First-principles data

We ran r2SCAN+D3(BJ) on MoW2TaS8 (Pmm2) and found that its lattice constant a is 3.210 Å, its lattice constant b is 12.26 Å and its lattice constant c is 5.565 Å.

When a Nb-on-Mo substitution (Nb_Mo) (next to 6 Se) in ordered MoS0.5Se1.5 (P3m1) (25% Nb) is calculated with r2SCAN+D3(BJ), the lattice constant a is 3.307 Å, the lattice constant c is 12.76 Å, the mean distance from the doped site to its 6 nearest neighbours is 2.568 Å and the change in volume per atom is 1.935 %.